We ran RPBE + harmonic transition-state theory on rescaled rev-vdW-DF2 geometries and vibrations on outward hopping of atomic O at the Rh(111) facet (1.8 O atoms/nm², from the lowest-energy site at a depth of 2.15–4.3 Å to the lowest-energy site within 2.15 Å below the surface) and found that its base-10 logarithm of the rate constant in s⁻¹ at 200 °C is -4.2, its base-10 logarithm of the rate constant in s⁻¹ at 300 °C is -1.1 and its base-10 logarithm of the rate constant in s⁻¹ at 400 °C is 1.0.